Computed values

Calculations on a Ga atom (bonded to 5 O; 3.26 Å from the defect) at an O vacancy holding two H (charge 0; as two H on metals; the missing O was bonded to 2 In, 1 Ga and 1 Zn; nearest metals Ga at 1.7 Å, Zn at 2.0 Å, In at 2.2 Å, In at 2.6 Å and Zn at 3.3 Å) in non-crystalline InGaZnO4 formed by cooling at 3 kelvin per picosecond with LAK on r²SCAN geometries (remark: such values missed their lab check; a learned potential made the glass) yield a ⁷¹Ga NMR quadrupolar coupling parameter C_Q of 15.8 MHz.
Calculations on a Ga atom (with a share of the trapped electrons; neighbours O at 1.87, 2.00, 2.04 and 2.08 Å; nearest metal In at 2.64 Å; 1.99 Å from the defect) at an O vacancy (charge 0; the missing O was bonded to 1 In and 2 Ga; nearest metals Ga at 2.0 Å, In at 2.0 Å, Ga at 2.7 Å, Ga at 3.2 Å and In at 3.5 Å) in a-InGaO (In:Ga = 3:1) with LAK on r²SCAN geometries (remark: such values missed their lab check; a learned potential made the glass) yield a ⁷¹Ga NMR quadrupolar coupling parameter C_Q of -11.5 MHz and an electric-field-gradient (EFG) asymmetry η of 0.11.
Calculations on a Ga atom (bonded to 5 O; 2.60 Å from the defect) at interstitial H (charge +1; as a hydroxyl; nearest metals Ga at 2.4 Å, Ga at 2.6 Å, Ga at 2.6 Å, Ga at 3.1 Å and Ga at 3.4 Å) in Ga2O3 in the amorphous state with LAK on r²SCAN geometries (remark: such values missed their lab check; a learned potential made the glass; includes a lasting rearrangement of the glass) yield a ⁷¹Ga NMR quadrupolar coupling parameter C_Q of -21.3 MHz.
Calculations on a Ga atom (bonded to 5 O; 3.98 Å from the defect) at interstitial H (charge +1; as a hydroxyl; nearest metals Ga at 2.5 Å, In at 2.7 Å, Ga at 2.8 Å, In at 3.1 Å and Ga at 3.2 Å) in In-Ga-Zn oxide (amorphous, 1:4:1 metal atomic ratio) with HSE06 on r²SCAN geometries (remark: such values missed their lab check; a learned potential made the glass) yield a ⁷¹Ga NMR quadrupolar coupling parameter C_Q of -20.0 MHz.